First-principles data

We ran r²SCAN on Na₂CaB₂O₅ (C2) and found that its theoretical density is 2.48 g/cm^3, its E_compound − E_competing phases is 153 meV atom⁻¹ and its atomization energy per atom is 5.57 eV atom⁻¹.

We ran r²SCAN on Cs₂W₂O₇ (P3̄m1) and found that its theoretical density is 4.19 g/cm^3 and its atomization energy per atom is 5.67 eV atom⁻¹.